TiO2 crystallized in the anatase phase (epitaxial (001) film at +2% misfit strain, I41/amd symmetry, axes referred to the undistorted anatase cell, a ≤ b) was studied in r2SCAN+rVV10 (remark: this method missed its lab check; r2SCAN+rVV10 missed a lab check of how strain shifts anatase's soft mode), where its soft-mode frequency ωs in the a direction equals 178 cm^-1, its soft-mode frequency ωs in the b direction equals 178 cm^-1, its soft-mode frequency along the c axis equals 358 cm^-1, its Δε_soft/ε_ion along a equals 0.95, its soft-mode share of the b-axis lattice permittivity equals 0.95 and its soft-mode share of the c-axis lattice permittivity equals 1. A surface O atom (bonded to Zr, and to Hf of the adsorbate; accepting an H bond from O; 0.4 Å above the adsorbate-free surface's top heavy atom) beside the adsorbed product of the step O-H* + Hf(NMe2)4 → O-Hf(NMe2)3* + HNMe2 on hydroxylated (-111) surface of monoclinic ZrO2 with 4.5 bridging OH groups per nm² (coverage = 0.75/nm2) was studied in r2SCAN+rVV10 (remark: the product may have lower forms), where its bond length d(O-Zr) equals 2.08 Å, its bond length between surface O and adsorbate Hf equals 1.90 Å and its H···A contact length of the accepted hydrogen bond (D = O) equals 2.08 Å. Within PBE0-D3(BJ) on r2SCAN+rVV10 geometries, the reaction Si-O + NH3 → Si-NH2 + H-O of one molecule with one Si-O bond in organosilicate glass (SiCOH) with two methyl groups to three Si (modelled as Si27C18O45H54) (at one 1.64 Å bond picked for a low transition state, with the attacked Si bonded to 3 O and 1 C, and the leaving O to 2 Si at an angle of 130° to the bond) (remark: the same calculation in r2SCAN+rVV10 missed its lab check on reaction energies; the glass is a bond-switching model) is found to have an energy of reaction from the separated gas molecule and glass, negative when energetically favored of 0.17 eV. the antipolar Pbca phase of Hf0.5Zr0.5O2 with 3.12% of the cations replaced by Y, another 3.12% by Gd and 1.56% of the O atoms removed for charge compensation (zero pressure, one Hf15Zr15YGdO63 SQS) was studied in r2SCAN+rVV10 (remark: not checked against measurements), where its relative energy (polar Pca2_1 phase = 0) equals -12.7 meV per formula unit. Within transition-state theory on rev-vdW-DF2//r2SCAN+rVV10, bis(ethylcyclopentadienyl)ruthenium adsorbed on a full inhibitor layer of 1,2,4-triazole (bound by triazole → C2H2N3* + ½ H2; 5.6 per nm²) on clean TiN (100) facet (simulation cell cross-section 1.78 nm²) (remark: not checked against measurements; with estimated vibrations) is found to have an Arrhenius activation energy for molecular desorption (250 °C) of 0.83 eV, a log10[k_des,mol (s⁻¹)] at 150 °C of 8.4, a log10[k_des,mol (s⁻¹)] at 250 °C of 10.3 and a log10[k_des,mol (s⁻¹)] at 350 °C of 11.5. Solute Co atoms in Ti in No. 194 was studied in r²SCAN (remark: this method missed its lab check; this route is in doubt), where its equilibrium Ea for interstitial diffusion, from the ground-state site equals 0.98 eV. Within r2SCAN+rVV10, one H2 molecule in a-SiOₓ (x = 1.75, Si40O70 model) (saddle point at a single cell's diffusion bottleneck, in an Si10O9 ring, centered 2.15 Å from the closest atom of the guest-free glass, closest contact d(H–O) = 2.30 Å) (remark: the glass is a bond-switching model) is found to have a highest harmonic normal-mode frequency of the gas species with the glass network fixed of 4450 cm^-1, a 2nd highest harmonic vibrational wavenumber of the guest in the rigid glass of 740 cm^-1, a 3rd largest harmonic wavenumber of the guest species with the host immobilized of 460 cm^-1, a harmonic vibrational frequency of the guest's 4th highest mode with the glass atoms frozen of 390 cm^-1 and a harmonic vibrational frequency of the guest's 5th highest mode with the glass atoms frozen of 280 cm^-1. Within DD-r2SCAN, Cd replacing Si in β-Si3N4 (total magnetic moment 1 μB for q = +1 and 2 μB for q = 0) (remark: the spin is unsure; a lower electronic state was found; one vibration describes it poorly; from an extrapolated curve; such values missed their lab check) is found to have a dimensionless Huang–Rhys coupling constant S for the defect relaxing in charge state +1 from its charge 0 geometry of 17. Within B2GP-PLYP-D3(BJ)//ωB97X-D3(BJ), the gas-phase ion-pair formation e⁻ + HfCl(NMe2)2 → Hf(NMe2)2⁺ + Cl⁻ + e⁻ (remark: not checked against measurements) is found to have a thermochemical threshold at 0 K of 7.42 eV. Within rev-vdW-DF2, CH2N adsorbed on Si-terminated TaSi2(10-12) (remark: this method missed its lab check; the surface itself rearranges) is found to have a reaction energy to form it from the gases CH4, NH3 and H2 of 0.49 eV. Within PBE0-D3(BJ)/SMD//B3LYP-D4, the aqueous cleavage of the B-O bond of [B(OH)3-OSiH3]⁻ (a cluster model of borosilicate glass) by F⁻ (3 further explicit waters, etchant at 1 mol/L, dissociative path) (remark: this method missed its lab check; continuum solvation is poor at so high a charge) is found to have a reactant-complex free energy at 25 °C, referenced to the free reactants of 29.5 kJ/mol, a Gibbs energy of the first transition state relative to the separated reactants (B-O breaks, 25 °C) of 58.0 kJ/mol, a Gibbs energy of the reaction intermediate referenced to the infinitely separated reactants (after bond scission, with no group in its place, 25 °C) of 20.4 kJ/mol, a free energy of the second transition state (formation of the B–F bond) relative to the isolated reactants at 25 °C of 57.9 kJ/mol and a free energy of the product complex with respect to the isolated reactants at 25 °C of 32.0 kJ/mol. C on S's site next to a vacancy of S in 2H-MoS2 in P63/mmc (2H polytype, at the measured lattice, charge -2, C3v symmetry, atom: the defect's C, with 3 Mo as neighbours) was studied in r²SCAN, where its largest eigenvalue of the on-site force-constant matrix (all other atoms held fixed) equals 20.8 eV/Å², its self-force constant along the middle principal axis with the rest of the lattice frozen equals 20.4 eV/Å² and its on-site IFC (softest axis, other atoms fixed) equals 9.22 eV/Å². gaseous [MoI4]2 was studied in ωB97M(2)//PBE0-D3(BJ) (remark: a ground state's spin is unsure), where its energy of the broken-symmetry singlet relative to the quintet equals 0.5 kJ/mol. Within r²SCAN, Cl interstitial in amorphous In-Ga-Zn-O (In:Ga:Zn = 5:1:6) (site-averaged, Fermi level at the conduction band minimum (n-type limit), ½Cl2 reference) (remark: a learned potential made the glass; not checked against measurements) is found to have a defect formation energy E^f[X^q] for q = -1 of -0.58 eV. The reaction Mg-O + H2O → Mg-OH + H-O of one molecule with one Mg-O bond in amorphous MgAl2O4 network (at one 2.2 Å bond picked as typical, with the attacked Mg bonded to 5 O, and the leaving O to 2 Al and 2 Mg at angles of 90°, 95° and 106° to the bond, with the molecule beside it, before it reacts) was studied in r2SCAN+rVV10 (remark: a learned potential made the glass; other bonds change too), where its Mg(attacked)–O(leaving) distance equals 3.25 Å, its internuclear distance r between the attacked magnesium and the oxygen of the attacking molecule equals 2.24 Å, its O–H distance (O from the molecule, H the transferred atom) equals 1.03 Å and its internuclear distance r from the migrating H to the leaving-group O equals 2.75 Å. Within transition-state theory on ωB97M-V, the gas-phase reaction WBr5 + H2 → WHBr4 + HBr (remark: not checked against measurements; spin-orbit coupling is treated only roughly) is found to have a log10 of the rate per molecule in s⁻¹ at a co-reactant partial pressure of 100 Pa and 200 °C of -6.5, a log10 of the rate per molecule in s⁻¹ at a co-reactant partial pressure of 100 Pa and 300 °C of -4.8 and a log10 of the rate per molecule in s⁻¹ at a co-reactant partial pressure of 100 Pa and 400 °C of -3.6.